First-principles data

[DFT (r2SCAN)] Fe3Al2Si3 (P-1): frequency of the highest optical mode at q = 0 neglecting LO–TO splitting = 601 cm⁻¹